First-principles data

Q: What does GGA-PBEsol give for TaTiCo2Pt2Al2 (space group P2/m) ((2+2) SL)?
A: The volume per atom is 13.9 Å³ per atom.

Q: What does PET-OMat-S (machine-learned potential) give for AuAg2S2 (space group I4/mmm)?
A: The volume per atom is 21.6 Å³ per atom.

Q: What does PET-MAD-S 1.6 (machine-learned potential) give for Ca2Sn4Se3S3 (space group P2/c) ((2+2) SL)?
A: The volume per atom is 25.9 Å³ per atom.

Q: What does GGA-PBEsol give for Hg4SrBiAs (space group R-3m) ((2+2) SL)?
A: The volume per atom is 26.7 Å³ per atom.